DFT results

At the PBEsol ΔSCF on r²SCAN+rVV10 geometries level, a surface Hf atom (bonded to 6 O, and to O of the adsorbate; 1.2 Å below the adsorbate-free surface's top heavy atom) beside intact adsorbed HCOOH on bare monoclinic HfO2(001) (coverage 0.95 per nm²) (remark: its lab check passed, but had no case like this; the surface is metastable, as it has a lower form; its calibration, in a metal, may not carry over; at best metastable, as a reacted form is lower; a bond of the surface opens; less sure for a transition metal in a compound) shows a core-level Hf 4f7/2 binding energy (from the vacuum level of the adsorbate-free surface, calibrated to one measured line) of 21.91 eV.